Calculated properties

Calculations on monoclinic Ca2Ta2O7 (P21, monoclinic) with HSE yield a calculated bandgap energy of 4.9 eV.
Calculations on CuHg2InS4 (I-4) with r²SCAN yield a bulk elastic modulus of 65 GPa.